- Cl* on Ru(0001): rev-vdW-DF2 shortest adsorbate-to-substrate Cl–Ru bond distance 2.47 Å